First-principles data

| Formula | Case | Theory | Remark | log10(r_net / s⁻¹) per site at 150 °C, competing reactions neglected | log10(r_net / s⁻¹) per site at 250 °C, competing reactions neglected | log10(r_net / s⁻¹) per site at 350 °C, competing reactions neglected |
|---|---|---|---|---|---|---|
| bare TiN(100) | reaction Hf(NMe2)4 → C8H23HfN4* + H* (by C-H scission, on the surface's metal atoms; Hf(NMe2)4 = tetrakis(dimethylamido)hafnium) at a full inhibitor layer of 3-hexyne (bound by hexyne → C6H9* + ½ H2; 2.8 per nm²), 1.78 nm² cell, gas at 10 Pa | transition-state theory on rev-vdW-DF2//r2SCAN+rVV10 | not checked against measurements; a product has no bond to the surface, and might desorb; assumes that the H is carried off; from a constrained structure, not a true saddle; its electronic state is in doubt; with estimated vibrations | -20.9 | -18.4 | -16.7 |
| bare Cu(111) | reaction CoCp2 → C10H9Co* + H* (by C-H scission; CoCp2 = bis(cyclopentadienyl)cobalt) at a full inhibitor layer of aniline (bound by aniline → C6H6N* + ½ H2; 5.4 per nm²), 1.48 nm² cell, gas at 10 Pa | transition-state theory on optB88-vdW//r2SCAN+rVV10 | not checked against measurements; a structure isn't fully relaxed; a surface atom is drawn up, over an unknown barrier; from a constrained structure, not a true saddle; the final products' energy is unknown; with estimated vibrations | -24.4 | -20.0 | -17.0 |